Calculated properties

| compound | space group | theory | magnetic moment per atom [μB/atom] |
|---|---|---|---|
| K2HgSnTe4 | I-4 | DFT (r2SCAN) | 0.00 |